Computed values

At the r2SCAN on HSE06 geometries level, a B–Mg defect pair (B_N–Mg_B) in h-BN (at the measured lattice, charge 0, spin 1/2, about C1 symmetry, nucleus: B with 2 B at 1.60 to 1.61 Å, part of the defect and with the most spin) (remark: in a test radical the isotropic part was over 25% off the all-electron value) shows an isotropic ¹¹B hyperfine coupling a of 184 MHz and an axial ¹¹B hyperfine coupling b (A∥ = a + 2b) of 32.7 MHz.